Simulation summary

Q: What does harmonic transition-state theory on RPBE//rev-vdW-DF2 give for W(C2H5)Br4* + H* → WBr4* + C2H6* on W(110) (remark: only an estimate, as no saddle converged; a reactant or product has no intact minimum)?
A: The log10 of the backward rate constant in s⁻¹ (300 °C, per site at unit coverages) is -3.1.

Q: What does r2SCAN+rVV10//rev-vdW-DF2 give for TaCl5(ads) on TaSi2(10-12) (Si-term., 6.5 CH3/nm² preadsorbed) (1.53 nm² of surface per periodic cell) (remark: the same calculation in rev-vdW-DF2 missed its lab check on clean surfaces; the surface itself rearranges; the clean surface was searched harder than the layer; it binds differently on the clean surface)?
A: The change in adsorption energy from the clean surface (positive if weaker) is 1.10 eV.

Q: What does HSE06 on r2SCAN geometries give for a Ga atom (bonded to 4 O; 3.48 Å from the defect) at an O vacancy (charge +2; the missing O was bonded to 3 Ga; nearest metals Ga at 1.9 Å, Ga at 2.1 Å, Ga at 2.4 Å, Ga at 3.5 Å and Ga at 3.5 Å) in amorphous form of Ga2O3 (remark: such values missed their lab check; a learned potential made the glass)?
A: The quadrupole coupling C_Q of ⁷¹Ga is -13.5 MHz.

Q: What does harmonic transition-state theory on RPBE//rev-vdW-DF2 give for fluorine-assisted activation H2* + F* → HF* + H* on Ru(0001) precovered with 11.8 F per nm² (1.02 nm² of surface per periodic cell)?
A: The log10 of the forward rate constant in s⁻¹ (200 °C, per site at unit coverages) is -1.5, the log10 of the forward rate constant in s⁻¹ (300 °C, per site at unit coverages) is 0.4 and the log10 of the forward rate constant in s⁻¹ (400 °C, per site at unit coverages) is 1.7.

Q: What does r2SCAN on HSE06 geometries give for the (Ge_{Y}–N_{O}) defect complex in cubic Y2O3 (charge +1, spin 1/2, on the Y site with 6 O at a mean 2.28 Å, about C1 symmetry, nucleus: O with 3 Y at 2.18 to 2.22 Å, 2.75 Å from the atom with the most spin)?
A: The quadrupole coupling eQVzz/h of ¹⁷O is -1.27 MHz and the net spin on the atom (in its Voronoi cell) is 0.084 electrons.

Q: What does ωB97M-V//ωB97X-D3(BJ) give for the pre-reactive complex for the protonolysis reaction NiCl2 + HI → NiClI + HCl in the gas phase (multiplicity = 3) (remark: not checked against measurements)?
A: The enthalpy at 298 K relative to the separated reactants is -41.4 kJ/mol.

Q: What does PBEsol give for Cr on Ni's site next to a vacancy of Ni in Ni (space group Fm-3m) (in the lowest form on its migration path) (remark: a rival form or path lies close; the same calculation in RPBE missed its lab check)?
A: The lowest principal value of the elastic dipole (positive if it expands the crystal) is -5.3 eV, the middle principal value of the elastic dipole (positive if it expands the crystal) is -4.5 eV and the highest principal value of the elastic dipole (positive if it expands the crystal) is -4.4 eV.

Task: estimate the r2SCAN+rVV10//rev-vdW-DF2 result for the reaction SiH* → H* + Si* on Co/Si-terminated CoSi2(110) (remark: not checked against measurements).
Answer: reaction energy (each species adsorbed separately) 0.41 eV

Task: estimate the HSE06 on r2SCAN geometries result for a Ga atom (neighbours O at 1.81, 1.87, 1.99 and 2.08 Å; H at 1.59 Å; nearest metal Ga at 3.04 Å; 1.58 Å from the defect) at an O vacancy with one H 3.2 Å away (charge -1; as H on metal; the missing O was bonded to 3 In and 1 Ga; the metals nearest to the vacant site are Ga at 1.7 Å, In at 1.8 Å, In at 2.5 Å, Ga at 3.6 Å and Ga at 3.7 Å) in a-InGaO (In:Ga = 1:1) (remark: such values missed their lab check; a learned potential made the glass; metals trap two of the electrons, and in HSE06 such forms are almost never as stable as charge +1; the sign means little, as η is near 1).
Answer: quadrupole coupling C_Q of ⁷¹Ga 16.2 MHz and field-gradient asymmetry η 0.87

Task: estimate the LAK ΔSCF on r2SCAN geometries result for an O atom (of a hydroxyl; neighbours In at 2.22 Å (which has 6 O), In at 2.23 Å (6 O), In at 2.27 Å (6 O); H at 0.989 Å; 0.99 Å from the defect) at interstitial H (charge -1; as a hydroxyl; nearest metals In at 2.6 Å, In at 2.7 Å, In at 2.7 Å, In at 2.8 Å and In at 2.9 Å) in amorphous InGaZnO_x (In/Ga/Zn molar ratio 2/3/1) (remark: a learned potential made the glass; it may ionize in a larger cell; metals trap two of the electrons, and in HSE06 such forms are almost never as stable as charge +1; includes a lasting rearrangement of the glass; without the cell's charged background, about 0.2 eV higher per unit of positive charge).
Answer: core-level O 1s binding-energy shift (relative to its element's mean in the defect-free film) 0.70 eV

Task: estimate the RPBE ΔSCF on r2SCAN+rVV10 geometries result for a surface Rh atom (bonded to H and 9 Rh; level with the adsorbate-free surface's top heavy atom; one of 2 alike) beside the adsorbed product of the step NMe2* → MeN=CH2* + H* (earlier: NMe2 is adsorbed alone) on bare Rh(111) slab (adsorption density 1.01 nm⁻²) (remark: its lab check passed, but had no case like this; the product may have lower forms).
Answer: core-level Rh 3d5/2 binding energy (from the Fermi level, calibrated to one measured line) 306.80 eV and core-level Rh 3d5/2 binding-energy shift (relative to the substrate's own line) -0.42 eV

Task: estimate the optB88-vdW//rev-vdW-DF2 result for the bond scission of adsorbed CH3C(CH3)NCHCH that gives CH3CCH3* and CHCHN* on the Al-terminated (100) surface of NiAl (remark: the same calculation in rev-vdW-DF2 missed its lab check).
Answer: activation barrier from the adsorbed reactant 0.75 eV